DFT results

r²SCAN gives NbW6Al (#123) a density of states within about 0.2 eV of the Fermi level of 0.708 states/eV per atom.

r²SCAN gives Ru5Pt2Ni (R-3m) a density of states within about 0.2 eV of the Fermi level of 1.162 states/eV per atom, a spin polarisation near the Fermi level of -14.13 % and a largest spin moment on one atom of 1.163 μB.